Computed values

Ag2GaAlTe4 [I-4] by r2SCAN+rVV10 → mean Bader charge (Ag) 0.15 e, mean Bader charge (Ga) 0.72 e, mean Bader charge (Al) 1.99 e, mean Bader charge (Te) -0.75 e
Ti3AuO [Pm-3m] by r2SCAN → mean Bader charge (Ti) 1.31 e, mean Bader charge (Au) -2.38 e, mean Bader charge (O) -1.56 e
SrRhPtGa2 [P4/nmm] by r2SCAN → mean Bader charge (Sr) 1.42 e, mean Bader charge (Rh) -0.81 e, mean Bader charge (Pt) -1.42 e, mean Bader charge (Ga) 0.40 e
Hf5Si4 [P4_12_12] by r2SCAN → mean Bader charge (Hf) 1.31 e, mean Bader charge (Si) -1.64 e